DFT results

Compound	Theory	log10(k1/s⁻¹), forward step, T = 200 °C	log10(k1/s⁻¹), forward step, T = 300 °C	log10(k1/s⁻¹), forward step, T = 400 °C	log10 of the reverse rate constant in s⁻¹ at 300 °C, per site at unit coverages
*CH2CHO → *CH2CH + *O over Mo(110)	harmonic transition-state theory on RPBE//rev-vdW-DF2	7.1	8.2	9.0	-6.4